Compound; Space group; System; Functional; Average nearest-neighbor distance ⟨d_NN⟩ [angstrom]; Mean bond length between the Ti site and its 6 nearest neighbours [angstrom]
orthorhombic Ti3N2O3; Cmcm; on the lattice of Zr3N2O3; PBEsol; 1.912; 2.141